[transition-state theory on r2SCAN+rVV10] clean W(110) surface, reaction [C4H9S]* + HfCp(OMe)3 → OMe* + [C4H9S]Hf(C5H5)(OMe)2 (HfCp(OMe)3 = (cyclopentadienyl)trimethoxohafnium) at a full inhibitor layer of butanethiol (bound by BuSH → C4H9S* + ½ H2; 6.1 per nm²), 1.48 nm² cell, gas at 10 Pa (remark: not checked against measurements; an inhibitor lifts off the surface, over an unknown barrier; from a constrained structure, not a true saddle; the final products' energy is unknown; with estimated vibrations): log10 of the net rate per site in s⁻¹ at 150 °C, ignoring competing reactions = -82.6, log10 of the net rate per site in s⁻¹ at 250 °C, ignoring competing reactions = -68.2, log10 of the net rate per site in s⁻¹ at 350 °C, ignoring competing reactions = -58.4
[RPBE//r2SCAN+rVV10] Ru(0001) surface covered by disordered RuO2 with 3.8 OH/nm² (Ru native-oxide model), H2 adsorbed on a full inhibitor layer of aniline (bound by aniline + OH* → C6H6N* + H2O; 3.8 per nm²), 1.57 nm² cell (remark: r2SCAN+rVV10 missed its lab check on layers' densities and losses; its electronic state is in doubt; one patch of a glass that a learned potential made): non-dissociative adsorption energy (negative if bound) = 0.15 eV
[transition-state theory on rev-vdW-DF2//r2SCAN+rVV10] clean Ru(0001) surface, (cyclopentadienyl)tris(dimethylamido)hafnium adsorbed on a full inhibitor layer of (dimethylamino)trimethylsilane (bound by SiMe3(NMe2) → SiC5H14N* + ½ H2; 1.9 per nm²), 1.57 nm² cell, gas at 10 Pa (remark: not checked against measurements; with estimated vibrations): log10(θ) at adsorption-desorption equilibrium for the intact molecule, 250 °C, reactions ignored = -9.8
[RPBE//r2SCAN+rVV10] clean Cu(111) surface, reaction C8H18O3P* + H2 → OctPO3H2 + H* at a full inhibitor layer of octylphosphonic acid (bound by OctPO3H2 → PC8H18O3* + ½ H2; 5.4 per nm²), 1.48 nm² cell (remark: r2SCAN+rVV10 missed its lab check on layers' densities and losses; other bonds change too): reaction energy including product desorption, relative to the separated reactants = -3.48 eV, desorption energy of the gaseous by-product = -3.97 eV